Simulation summary

PBE+D3 run on Al₇Mg (space group P6̄m2) (remark: doubtful) finished: ΔH_mix from the P63/mmc end members Mg and Al = 3.327 meV atom⁻¹